Computed values

tetragonal Ga4Pt3PdBa2 [P-4m2]; r2SCAN meta-GGA; Ba 5p electron count per atom (filled states): 5.9; band center ε_5p − E_F of occupied Ba states: -13.31 eV; Pd 4d electron count per atom (filled states): 9.4; band center ε_4d − E_F of occupied Pd states: -3.24 eV; Pt 5d electron count per atom (filled states): 9.1; band center ε_5d − E_F of occupied Pt states: -3.33 eV
tetragonal Bi2Pt7RhSb2 [I4/mmm]; r2SCAN meta-GGA; Rh 4d electron count per atom (filled states): 8.2; band center ε_4d − E_F of occupied Rh states: -2.76 eV; Pt 5d electron count per atom (filled states): 9.0; band center ε_5d − E_F of occupied Pt states: -3.56 eV; Bi 6s electron count per atom (filled states): 1.9; band center ε_6s − E_F of occupied Bi states: -11.09 eV
orthorhombic Al5Pd6Ti [Immm]; r2SCAN meta-GGA; ε_2 at 0.5 eV excluding the intraband (Drude) term: 89; ε_2 at 0.75 eV excluding the intraband (Drude) term: 54; ε_2 at 1 eV excluding the intraband (Drude) term: 38; ε_2 at 1.25 eV excluding the intraband (Drude) term: 32; ε_2 at 1.5 eV excluding the intraband (Drude) term: 27; ε_2 at 2 eV excluding the intraband (Drude) term: 15
Tb2Ru3Si5 [Ibam]; r2SCAN meta-GGA; shortest Ru–Si distance: 2.37 Å; shortest Tb–Si distance: 2.96 Å
KAuUSe3 [Cmcm]; r2SCAN+rVV10; electron effective mass m*: 3.00 m0
Heusler AlHfCo2; r2SCAN meta-GGA; ε_2 at 3 eV excluding the intraband (Drude) term: 15; ε_2 at 5 eV excluding the intraband (Drude) term: 14
orthorhombic Ni2SrBaAs4 [Amm2]; r2SCAN meta-GGA; hyperbolic bandwidth: 0.00 eV; interband ε_2 averaged over 800–2500 nm: 26
Ce(AsO4)Cl [C2/m]; r2SCAN shifted to the HSE06 gap; calculated optical absorption onset relative to E_g: 0.15 eV; direct absorption onset at α = 10 μm⁻¹: 2.74 eV; α at 589 nm (direct transitions only): 0.00 per μm; theoretical maximum power conversion efficiency of a 0.5 μm thick solar cell from direct absorption: 11.3 %
monoclinic Zr2PdTe4 [C2/m]; HSE06 hybrid DFT; calculated band gap with SOC: 0.00 eV
tetragonal GaCoPt2 [I4/mmm]; r2SCAN meta-GGA; Ga quadrupolar coupling constant C_Q (absolute value): 6.18 MHz; frequency of the uppermost Ga NQR line: 3.09 MHz
elpasolite GdNaCs2F6; r2SCAN meta-GGA; m_e* (DOS): 33 m0; effective density of states at the conduction band edge at 300 K: 4.9e+21 cm⁻³; energy separation to the next conduction band of the same spin: 0.14 eV; ΔE from CBM to opposite-spin CBM: 0.86 eV; effective mass (holes): 22 m0; hole DOS mass m_dh: 21 m0
trigonal Cr4Mo3V2 [P-3m1]; r2SCAN meta-GGA; product of resistivity and electron mean free path along the least favourable axis: 16.4 ×10⁻¹⁶ Ω m²